Simulation summary

When Zr3Ag2AuAl3 (P-62m) (on the lattice of Zr3Rh2AuAl3) is calculated with DFT (LDA), the N(E) within ~0.2 eV of EF is 0.557 states/eV per atom.

When Ag2Cu (P6_3/mmc) is calculated with TPSS, the N(E) within ~0.2 eV of EF is 0.276 states/eV per atom.

When HfTiIr2Au2Ga2 (P-4m2) is calculated with DFT-r2SCAN, the N(E) within ~0.2 eV of EF is 0.432 states/eV per atom.

We ran HISS+SOC on TiV2C (Cmcm) and found that its N(E) within ~0.2 eV of EF is 0.444 states/eV per atom.